Calculated properties

Task: estimate the HSE06 on r²SCAN geometries result for a Zn atom (bonded to 5 O; 3.91 Å from the defect) at an O vacancy (charge 0; the missing O was bonded to 1 In, 1 Ga and 2 Zn; nearest metals Ga at 1.7 Å, Zn at 1.9 Å, Zn at 2.0 Å, In at 2.9 Å and Ga at 3.2 Å) in amorphous In-Ga-Zn oxide (In:Ga:Zn = 4:2:3) (remark: such values missed their lab check; a learned potential made the glass).
Answer: quadrupole coupling C_Q of ⁶⁷Zn 7.1 MHz

Task: estimate the r²SCAN+rVV10 result for the reaction GaCl3(g) → GaCl2* + Cl* (dissociative adsorption; GaCl2 goes to the N atom and Cl to the Al atom) at two bonded surface atoms (bare Al and bare N) on clean AlN(10-10) (1.23 nm² cell) (remark: the saddle covers only a later part of the step; the saddle may be that of another motion).
Answer: Bader charge of the reacting Al atom at the transition state 2.50 e, Bader charge of the reacting N atom at the transition state -2.23 e, Bader charge of the reacting Ga atom at the transition state 1.62 e and Bader charge of the reacting Cl atom at the transition state -0.84 e

Task: estimate the r²SCAN+rVV10//rev-vdW-DF2 result for the reaction Mo(CH2CHCHCH2)2* + O* → Mo(CH2CHCHCH2)(CH2CHCCH2)* + OH* on Mo(110) (remark: this method puts whole depositions too far uphill).
Answer: reaction energy (each species adsorbed separately) 0.76 eV

Task: estimate the ωB97X-D3(BJ) result for the reactant complex of the gas-phase abstraction Pt(CH3)2(cod) + Cl → Pt(cyclo[CH2CH2CHCHCH2CHCHCH])(CH3)2 + HCl (doublet; cod: 1,5-cyclooctadiene).
Answer: entropy at 298 K and 1 bar relative to the separated reactants -118.0 J/(mol K), Pt-Cl distance (additional bond between the two reactants) 2.46 Å, Pt-Cl Mayer bond order (additional bond between the two reactants) 0.77, total Hirshfeld charge on the first reactant's atoms 0.32 e and net spin population on the first reactant's atoms 0.71

Task: estimate the scalar-relativistic ωB97M-V result for the Cr–I pair (neutral atoms, isolated) (lowest electronic state found, head-on collision, vs. center-of-mass energy) (remark: not checked against measurements).
Answer: distance of closest approach (at 1000 eV) 0.617 Å and distance of closest approach (at 3000 eV) 0.438 Å

Q: What does rev-vdW-DF2 give for a 4-layer stack of MoSi2N4 in AbBcBbA BcCaCcB AbBcBbA BcCaCcB stacking (stacking sequence read from the bottom up, capital letters denote anions) (remark: not checked against measurements)?
A: The valence band maximum relative to the vacuum above is -5.405 eV and the conduction band minimum relative to the vacuum above is -3.832 eV.

Task: estimate the r²SCAN ΔSCF on r²SCAN+rVV10 geometries result for a surface Al atom (bonded to 6 Ru and 2 Al, and to Ta of the adsorbate; 0.3 Å below the adsorbate-free surface's top heavy atom) beside intact adsorbed TaCl5 on bare, unpassivated (110) RuAl (adsorbed at a surface density of 1.00 × 10¹⁴ per cm²) (remark: its lab check passed, but had no case like this; its calibration, in a metal, may not carry over; at best metastable, as a reacted form is lower).
Answer: core-level Al 2p3/2 binding energy (from the Fermi level, calibrated to one measured line) 71.32 eV

Task: estimate the DFT (LDA) result for polar o-Hf$_{0.5}$Zr$_{0.5}$O$_2$ with 6.25% of the cations replaced by Ga and 1.56% of the O sites left vacant as compensation (ε$_{xx}$ = ε$_{yy}$ = +2% referred to the polar phase's (001) plane, this phase's own lowest-energy orientation, one SQS realization, Hf$_{15}$Zr$_{15}$Ga$_2$O$_{63}$) (remark: not checked against measurements).
Answer: calculated band gap (counting any defect levels) 3.51 eV

Q: What does HSE06 on r²SCAN geometries give for Ru migration by the vacancy mechanism in NbC (Fm-3m) (on Nb's site, paired with a vacancy of Nb) (remark: not checked against measurements; a hybrid on so coarse a k-mesh is unreliable in a metal; activation energies built on it missed their lab check)?
A: The migration barrier (in all three dimensions) is 4.39 eV.

Q: What does binary-encounter-Bethe (BEB) theory on Hartree-Fock orbitals with an ωB97M-V threshold give for gaseous Mo(CO)5(PMe3) (name: pentacarbonyl(trimethylphosphine)molybdenum) (remark: not checked against measurements; Hartree-Fock's electronic state may differ from DFT's)?
A: The total electron-impact ionization cross section at 8 eV is 0.208 Å², the total electron-impact ionization cross section at 10 eV is 1.36 Å², the total electron-impact ionization cross section at 12 eV is 2.58 Å², the total electron-impact ionization cross section at 15 eV is 4.47 Å², the total electron-impact ionization cross section at 20 eV is 9.40 Å² and the total electron-impact ionization cross section at 30 eV is 18.7 Å².

Task: estimate the RPBE on r²SCAN+rVV10 geometries result for a short-circuited Ir(111)/HfO$_2$(111)/Ir(111) capacitor with the film in the ferroelectric Pca2_1 phase (single-domain film of 6 cation layers, sharp interfaces, fcc Ir electrodes strained to the film lattice, P relative to cubic fluorite) (remark: the same calculation in r2SCAN+rVV10 missed its lab check; includes any change in the interface's bonding).
Answer: change in the electron barrier on polarization switching (pointing away from the electrode minus toward it) -0.13 eV

Q: What does transition-state theory on rev-vdW-DF2//r²SCAN+rVV10 (no better than guessing on published processes) give for the initial uptake of MoF6 with no inhibitor on amorphous MoO3 with 4.1 OH per nm² (a model of molybdenum's native oxide) versus amorphous Si3N4 with 4.3 NH2 and 4.3 NH per nm² (precursor pressure at the surface 10 Pa) (remark: this method missed its lab check on sticking probabilities; first steps on ideal surfaces, not a film's selectivity; one patch of a glass that a learned potential made; the limits are for a further step that takes 1 s or no time; the slab has a lower form; this approach missed its lab check on selectivity; uptake on oxidised Mo is rough)?
A: The lower limit of log10 of the uptake rate on oxidised Mo over that on Si3N4 (250 °C) is -10.5, the lower limit of log10 of the uptake rate on oxidised Mo over that on Si3N4 (400 °C) is -7.8, the lower limit of log10 of the uptake rate on oxidised Mo over that on Si3N4 (550 °C) is -6.1, the upper limit of log10 of the uptake rate on oxidised Mo over that on Si3N4 (250 °C) is -3.3, the upper limit of log10 of the uptake rate on oxidised Mo over that on Si3N4 (400 °C) is -2.0 and the upper limit of log10 of the uptake rate on oxidised Mo over that on Si3N4 (550 °C) is -1.2.

Q: What does transition-state theory on r²SCAN+rVV10 give for Hf(NO3)4 adsorbed on amorphous MoO$_3$ slab with a surface OH density of 4.1 per nm², modeling the native oxide on molybdenum (1.46 nm² supercell, gas pressure 10 Pa) (remark: not checked against measurements; one patch of a glass that a learned potential made)?
A: The log10 of the equilibrium fractional coverage by the intact molecule, ignoring reactions (250 °C) is -4.5.

Q: What does r²SCAN+rVV10 give for the reaction Si-OH + H2 → Si-H + H2O of one molecule with one Si-OH bond in amorphous SiO2 with one OH group to six Si (modelled as Si36O75H6) (at one 1.62 Å bond picked as typical, with the attacked Si bonded to 4 O, and the leaving O to 1 H and 1 Si at an angle of 116° to the bond, with the molecule beside it, before it reacts) (remark: the glass is a bond-switching model)?
A: The Bader charge of the attacked Si is 3.26 e, the Bader charge of the leaving O is -1.44 e, the Bader charge of the molecule's attacking H is 0.00 e and the Bader charge of the transferred H is 0.00 e.

Q: What does B2GP-PLYP-D3(BJ)//ωB97X-D3(BJ) give for the gas-phase dissociative ionization e⁻ + GeMeBr2 → GeBr2 + CH3⁺ + 2 e⁻ (remark: not checked against measurements)?
A: The thermochemical threshold energy at 0 K is 11.06 eV.

Task: estimate the DFT (r2SCAN) result for an O atom (bonded to 3 Ga; 2.80 Å from the defect) at an O vacancy holding two H (charge +2; as one H on metal and a hydroxyl; the missing O was bonded to 2 Ga and 2 Zn; nearest metals Ga at 1.8 Å, Zn at 2.2 Å, Ga at 2.3 Å, Zn at 2.5 Å and Ga at 3.2 Å) in amorphous gallium-zinc oxide (5:1 Ga:Zn) (remark: such values missed their lab check; a learned potential made the glass).
Answer: quadrupole coupling C_Q of ¹⁷O 6.43 MHz and field-gradient asymmetry η 0.05

Q: What does RPBE give for a perfect crystal of CsCl-type NiAl (uniaxial tensile strain perpendicular to (111) at 0 K, no Poisson contraction or shear, minimal cell precluding slip, positive in tension)?
A: The normal stress (at 0% strain) is 0.1 GPa, the normal stress (at 3% strain) is 7.9 GPa, the normal stress (at 6% strain) is 13.6 GPa, the normal stress (at 9% strain) is 17.4 GPa, the normal stress (at 12% strain) is 20.1 GPa and the normal stress (at 15% strain) is 21.9 GPa.

Task: estimate the r²SCAN+rVV10 result for polar o-ZrO$_2$ with 6.25% of the cations replaced by Gd and 1.56% of the O sites left vacant as compensation (ε$_{xx}$ = ε$_{yy}$ = +3% referred to the polar phase's (001) plane, this phase's own lowest-energy orientation, one SQS realization, Zr$_{30}$Gd$_2$O$_{63}$) (remark: not checked against measurements).
Answer: shortest edge of the pseudocubic cell 4.994 Å, middle edge of the pseudocubic cell 5.240 Å and longest edge of the pseudocubic cell 5.435 Å

Task: estimate the optB88-vdW//rev-vdW-DF2 result for MoNBr$_2$(ads) on β-Mo$_2$N(001) (Mo/N-term.) (remark: the same calculation in rev-vdW-DF2 missed its lab check; some starts fell apart, so it may be short-lived).
Answer: formation energy (against Mo(s), HBr(g), NH3(g) and H2(g)) -3.45 eV

Q: What does ωB97X-D3(BJ) give for the gas-phase protolysis TiCl4 + HN(CH3)2 → Ti(N(CH3)2)Cl3 + HCl?
A: The Ti-N distance (new bond in the first product) is 1.81 Å, the Ti-N Mayer bond order (new bond in the first product) is 1.24, the Hirshfeld charge on the Ti in the first product is 0.43 e, the H-Cl distance (new bond in the second product) is 1.28 Å and the H-Cl Mayer bond order (new bond in the second product) is 0.99.

Task: estimate the DFT (r2SCAN) result for the 11 O atoms (those within 4 Å of the defect) at an O vacancy (charge 0; the missing O was bonded to 2 In and 1 Ga; nearest metals Ga at 1.5 Å, In at 1.8 Å, In at 2.4 Å, Zn at 3.2 Å and Zn at 3.2 Å) in amorphous InGaZnO$_4$ generated with a cooling rate of 3 K/ps (remark: not checked against measurements; a learned potential made the glass).
Answer: mean initial-state O 1s binding-energy shift (relative to the same atoms without the defect) -0.01 eV

Q: What does r²SCAN+rVV10 give for a single adsorbed tungsten atom on (100)-oriented copper strained 3% in biaxial tension (remark: this method missed its lab check on metal adatoms; functionals disagree on its spin; one such structure, met by chance)?
A: The adsorption energy from the free atom, once it has entered or rearranged the surface is -4.927 eV.

Q: What does rev-vdW-DF2 give for O$_3$* on Ni(111) (remark: this method missed its lab check; a stray imaginary mode, so a lower structure may lie near; some starts fell apart, so it may be short-lived)?
A: The adsorption energy (negative if bound) is -2.95 eV and the formation energy (against H2O(g) and H2(g)) is 5.64 eV.

Q: What does r²SCAN+rVV10 give for a β-Ga$_2$O$_3$(100) slab in vacuum (6 cation layers, bulk space group C2/m) (planes indexed in a 12.2 × 3.0 × 5.8 Å lattice, strained by -2% along both in-plane axes, bare surfaces) (remark: not checked against measurements)?
A: The surface energy (mean of both faces, relative to the equally strained crystal) is 0.82 J/m², the energy relative to the bulk β (C2/m) phase without strain is 161.6 meV per cation, the energy of the equally strained crystal that it was cut from relative to the bulk β (C2/m) phase without strain is 16.4 meV per cation and the magnitude of the difference between its faces' vacuum levels is 0.00 eV.

Task: estimate the RPBE//r²SCAN+rVV10 result for the reaction O-HfBr3* + H2O → O-HfBr2(OH)* + HBr (co-reactant's ligand exchange; following O-H* + HfBr4 → O-HfBr3* + HBr; the grafted Hf is bonded to two O and one OH of the surface) on hydroxylated monoclinic HfO$_2$($\bar{1}$11) surface with terminal and bridging OH densities of 2.3 and 2.3 nm⁻², respectively (1.31 nm² surface cell) (remark: not checked against measurements; other bonds change too).
Answer: reaction energy (from the separated reactants to the separated products) 0.24 eV, reaction energy (from the separated reactants to the adsorbed products, before desorption) 0.40 eV and desorption energy of the gaseous product -0.17 eV

Q: What does rev-vdW-DF2 give for CH$_2$* → CH* + H* on Al/Sc-terminated Al$_3$Sc(111)?
A: The C-H distance in the transition state (breaking bond) is 1.71 Å, the magnitude of the transition state's imaginary frequency (rigid slab) is 1081 cm-1, the net Bader charge on the adsorbate in the transition state is -2.01 e and the zero-point correction to the forward barrier is -0.17 eV.

Task: estimate the RPBE//rev-vdW-DF2 result for H loss from cyclo[CCCH$_2$CH$_2$CCHCH$_2$CH]* to the surface, giving cyclo[CCCH$_2$CH$_2$CCCH$_2$CH]* + H*, on Ru(0001).
Answer: activation barrier from the adsorbed reactant 0.32 eV

Task: estimate the DFT (r2SCAN) result for an O atom (bonded to 1 In, 1 Ga and 1 Zn; 3.36 Å from the defect) at interstitial H (charge -1; as H on metal; nearest metals Ga at 1.6 Å, Zn at 2.0 Å, Ga at 2.6 Å, Ga at 2.9 Å and Ga at 3.0 Å) in amorphous In-Ga-Zn oxide (In:Ga:Zn = 1:3:2) (remark: such values missed their lab check; a learned potential made the glass; usually not the lowest form at this charge).
Answer: quadrupole coupling C_Q of ¹⁷O 4.76 MHz and field-gradient asymmetry η 0.88

Q: What does r²SCAN+rVV10 give for wurtzite Al0.67Sc0.33N with La on 8.33% of the cation sites ((0001) film at +3% biaxial strain, one quasi-random Al28Sc16La4N48 cell, uniform polarization reversal through the layered hexagonal structure) (remark: this method missed its lab check; real films switch at far lower fields)?
A: The intrinsic coercive field from the path's steepest slope (forward) is 16.0 MV/cm and the intrinsic coercive field from the path's steepest slope (backward) is 16.7 MV/cm.

Task: estimate the r²SCAN ΔSCF on r²SCAN+rVV10 geometries result for a Cl atom (bonded to Zr; one of 4 alike) of intact adsorbed ZrCl4 on α-quartz SiO2(0001) with 9.7 geminal silanols per nm² (coverage 0.70 per nm²) (remark: its lab check passed, but had no case like this).
Answer: core-level Cl 2p3/2 binding energy (from the vacuum level of the adsorbate-free surface, calibrated to one measured line) 204.17 eV

Q: What does DD-r²SCAN give for Hg on Al's site in alpha-Al2O3 (R-3c) (in its lowest form at each charge) (remark: the supercell may bias an open shell's anisotropy; not checked against measurements)?
A: The lowest principal value of the elastic dipole (positive if it expands the crystal) (charge +1, Fermi level at the valence band top) is 17.8 eV, the middle principal value of the elastic dipole (positive if it expands the crystal) (charge +1, Fermi level at the valence band top) is 17.8 eV and the highest principal value of the elastic dipole (positive if it expands the crystal) (charge +1, Fermi level at the valence band top) is 23.0 eV.

Q: What does ωB97M-V/SMD//B3LYP-D4 give for the first transition state in the aqueous cleavage of the Zr-O bond of Zr(OH)2F-OZr(OH)3 (a cluster model of ZrO2) by HF (3 further explicit waters, etchant at 1 mol/L, a path on which the metal first binds the new group; at this point: Zr-F forms and H transfer)?
A: The Zr-O Wiberg bond order (bond to the leaving group) is 0.27, the intrinsic atomic orbital charge on the central Zr is 1.82 e, the intrinsic atomic orbital charge on the leaving O is -0.79 e and the Zr-F Wiberg bond order (forming bond) is 0.15.